- tetragonal BaAgSn6 in P4/mmm, #123: PET-OMAD-S (machine-learned potential) bulk modulus B 43 GPa